monoclinic hafnium(IV) oxide (space group P21/c, #14), lutetium-tantalum pair (Lu_Hf–Ta_Hf), in the q = 0 charge state; r2SCAN meta-GGA (remark: such values missed their lab check, which had only other elements); initial-state Hf 4f binding-energy shift from the perfect crystal (one atom 3.1 Å from the defect's centre): -0.11 eV